Q: What does PBEsol give for tetragonal Ag2MgSe4Si [#121]?
A: The single-crystal elastic constant C33 is 70.03 GPa, the single-crystal elastic constant C44 is 19.78 GPa, the Voigt-Reuss-Hill Poisson ratio ν_VRH is 0.380, the vL (polycrystal) is 3.933 km/s, the S-wave velocity of the polycrystalline material is 1.729 km/s and the Debye temperature from elastic constants is 199.9 K.